Calculated properties

InGaZnO4 (R3m) with Ti on 4% of the Zn sites (4.9×10²⁰ cm⁻³), crystal with Ga and Zn in separate layers, periodic array of neutral dopants, at the undoped r2SCAN lattice, no spin-orbit coupling by LAK on r²SCAN geometries (remark: not checked against measurements) → mean energy of the third-lowest Ti d level in the conduction band (above the valence band edge) 5.24 eV, bottom of the third-lowest Ti d level in the conduction band (above the valence band edge) 5.06 eV, top of the third-lowest Ti d level in the conduction band (above the valence band edge) 5.38 eV, filling of the third-lowest Ti d level in the conduction band 0.0 %, share on Ti of the third-lowest Ti d level in the conduction band 37 %